Ga2O3 in C2/m, #12, β-Ga2O3 structure, b < c < a, β = 104°, (001)[010] shear, other stress components relaxed
functional: GGA-PBEsol
remark: the same calculation in r2SCAN missed its lab check
ideal shear strength (first peak of the true stress): 3.79 GPa

Ta(NMe2)5 adsorbed on TiN(111), with a full layer of O in the places of the next N, and H on one O in three, coverage 0.62 per nm², reacted: TaC10H31N5 (with H from the surface, unbound)
functional: vdW-DF2
remark: not checked against measurements; an idealized termination; other products may be lower
reactive adsorption energy from the gas (negative if exothermic): -1.25 eV

amorphous SiO2 bearing 4.1 silicon-bound CH3 groups per square nanometer, O atom (in CO2; bonded to C, and to Si of the surface) of reacted CO2 (turned into C2H3O2 (with CH3 from the slab, on Si)), adsorbed at a surface density of 0.69 × 10¹⁴ per cm²
functional: r2SCAN ΔSCF on r2SCAN+rVV10 geometries
remark: not checked against measurements; one small patch, and a learned potential made the glass; other products may be lower
core-level O 1s binding-energy shift (relative to O bonded to C in gaseous CO2): -3.52 eV
initial-state part of the O 1s shift (relative to O bonded to C in gaseous CO2): -1.53 eV
final-state (screening) part of the O 1s shift (relative to O bonded to C in gaseous CO2): -1.99 eV

Si-doped GaAs (F-43m, 6.25% of As sites substituted, 1.4×10²¹ cm⁻³), non-SOC calculation, ordered array of neutral impurities, host at its undoped r2SCAN lattice constants
functional: r²SCAN
remark: not checked against measurements
dopant scattering potential for holes (rms matrix element times cell volume, between states 0.78 Å⁻¹ apart and 0.29 eV from the band edge): 84 eV Å³

amorphous phase of In-Ga-Zn-O with 4:2:3 cation stoichiometry, In atom (bonded to 5 O; 3.09 Å from the defect) at an O vacancy (charge +2; the missing O was bonded to 2 In and 1 Zn; nearest metals Zn at 2.0 Å, In at 2.4 Å, In at 2.6 Å, In at 3.1 Å and Zn at 3.1 Å)
functional: LAK on r2SCAN geometries
remark: such values missed their lab check, which had only other elements; a learned potential made the glass
quadrupole coupling C_Q of ¹¹⁵In: -212 MHz

gas-phase reaction AlH2(acac) → AlH(acac) + H, acac: acetylacetonate
functional: rev-vdW-DF2//PBE0-D3(BJ)
remark: not checked against measurements
reaction enthalpy at 298 K: 342.9 kJ/mol

cuprite Cu2O, vacancy–Cl complex (VO–ClO), q = -1
functional: r²SCAN
Bader charge of Cu (one atom 3.4 Å from the defect's centre): 0.18 e
Bader charge of O (one atom 3.6 Å from the defect's centre): -1.10 e
Bader charge of O (one atom 3.8 Å from the defect's centre): -1.10 e
Bader charge of O (one atom 4.5 Å from the defect's centre): -1.11 e
Bader charge of O (one atom 6.0 Å from the defect's centre): -1.09 e

bare monoclinic HfO2(-111), ordered monolayer of the carboxylic acid C12H24O3 (R-COOH → RCOO* + H*, R = 11-hydroxyundecyl, H* on a surface anion), 2.29 molecules per nm², 1 per cell
functional: rev-vdW-DF2
remark: this kind of calculation missed its lab check
monolayer thickness (from the uncoated surface's top atom to the molecules', not counting H): 7.5 Å